{"compound": "(010)-oriented VCo2B4 surface", "space_group": "#71", "system": "spin-restricted", "method": "r2SCAN", "surface energy [J/m2]": 2.80}
{"compound": "Ca5Ag2Sb", "space_group": "I4/mcm", "system": "(001) surface", "method": "r2SCAN+rVV10", "surface energy [J/m2]": 0.64}